Simulation summary

LaScC (Pmmn) | GGA-PBEsol | E_f: -0.30 eV atom⁻¹
wolframite-type ScTaO₄, +2% [100] uniaxial strain | AM05 | average high-frequency dielectric constant: 5.121 | long-wavelength refractive index n_∞ averaged over polarisation directions: 2.263
Ca5Se4Te (I4/m) | GGA-PBEsol | volume per atom: 26.5 Å³/atom
Nb₃VS₁₀ (Pm, No. 6) | r2SCAN+D3(BJ) | theoretical E_g: 0.40 eV